formula  functional  remark  result
Fm-3m LiCl(100) on Fm-3m SrF2(111)  r2SCAN+rVV10  -  work of separation 0.503 J/m²; shortest distance across 1.89 Å; interface dipole 0.914 eV
cubic Co2MnSi (110)/tetragonal SnO2 (100)  r2SCAN+rVV10  this method failed a lab check: work of separation  work of separation 2.31 J/m²
trigonal CaO2H2 (0001)/rhombohedral Cs2O (0001), coincidence cell 2  r2SCAN+rVV10  -  work of separation 0.177 J/m²; shortest distance across 2.63 Å; interface dipole -0.165 eV
Cr (110) on Al-terminated V2AlC (0001)  r2SCAN+rVV10  -  work of separation 3.97 J/m²; work of adhesion (at most twice the metal's surface energy) 3.97 J/m²; contact angle 74.5 degrees; spacing 2.28 Å